DFT results

Crystal	Symmetry	Case	Method	Remark	Density of states N(E) averaged over approximately E_F ± 0.2 eV [states/eV per atom]	Average Fermi velocity [10⁵ m/s]	Spin polarisation in the vicinity of the Fermi level [%]	Highest spin magnetic moment among all atomic sites [μ_B]
SnNiMnV	No. 216	under an applied pressure of 16 GPa	PW91	doubtful	1.239	1.981	0.76	1.105